With r2SCAN+rVV10, we obtain for the Mo monomer on Co(0001) with a quarter of the first-layer atoms replaced by In (remark: this method missed its lab check on metal adatoms; the adatom is metastable, as it's lower once it enters or rearranges the surface; the added element's arrangement is assumed) an energy change on adsorbing an isolated atom on the surface (negative if bound) of -3.441 eV.
Calculations on a Zn atom (bonded to 4 O; 3.83 Å from the defect) at an O vacancy holding one H (charge +1; as H on metal; the missing O was bonded to 1 In and 2 Zn; nearest metals Zn at 2.0 Å, In at 2.1 Å, Zn at 2.3 Å, Ga at 2.8 Å and Ga at 3.0 Å) in amorphous InGaZnO4 with r²SCAN (remark: such values missed their lab check; a learned potential made the glass) yield a ⁶⁷Zn NMR quadrupolar coupling parameter C_Q of 23.1 MHz and an asymmetry parameter η of the electric field gradient tensor of 0.65.